Calculated properties

formula & space group & method & result \\
\hline
SnHfS$_{4}$ & Pc & TPSS & computed energy gap 0.5 eV \\
ordered Zn$_{0.25}$Cd$_{0.75}$S & P$\bar{4}$3m & MACE-MPA-0 (machine-learned potential) & K$_{0}$ 54 GPa \\